Computed values

Formula & Theory & Remark & ZPE-uncorrected reaction energy (electronic energies only) [eV] & Free energy change of the reaction at 200 °C, 1 bar of each gas [eV] & Free energy change of the reaction at 300 °C, 1 bar of each gas [eV] & Free energy change of the reaction at 400 °C, 1 bar of each gas [eV] \\
\hline
deposition of solid W from gaseous WO$_{2}$Cl$_{2}$ and CH$_{3}$CH(CH$_{3}$)OH by WO$_{2}$Cl$_{2}$ + 3 CH$_{3}$CH(CH$_{3}$)OH → W + 3 CH$_{3}$C(CH$_{3}$)O + 2 HCl + 2 H$_{2}$O, with all other species gaseous & r2SCAN+rVV10//rev-vdW-DF2 & this method missed its lab check, putting depositions too far uphill & 3.13 & 0.52 & 0.05 & -0.41 \\